First-principles data

At the r²SCAN level, an O atom (bonded to 1 In and 2 Ga; 3.84 Å from the defect) at interstitial H (charge +1; as a hydroxyl; nearest metals Zn at 2.6 Å, Ga at 2.6 Å, Zn at 2.7 Å, In at 2.8 Å and In at 3.2 Å) in a-InGaZnO4 (cooling rate 3 K/ps) (remark: not checked against measurements; a learned potential made the glass; includes a lasting rearrangement of the glass; without the cell's charged background, about 0.2 eV higher per unit of positive charge; with the core hole its sign may differ) shows an O 1s binding energy shift in the initial-state approximation, relative to the O mean in the pristine film of 0.24 eV and an initial-state O 1s core-level shift (CLS) from the same atom's binding energy in the pristine structure of -0.01 eV.